Computed values

Q: What does DFT-PBEsol give for CsGeClI2 in #123 (remark: doubtful: the gap is so narrow that the bands may be inverted)?
A: The harmonic mean of the directional hole effective masses is 0.030 m₀.